Computed values

When Co8Nb3Ta5 (No. 8) is calculated with MACE-MPA-0 (machine-learned potential), the bulk elastic modulus is 219 GPa.
When MgY2S3 (P-3m1) is calculated with DFT (PBEsol), the bulk elastic modulus is 90 GPa.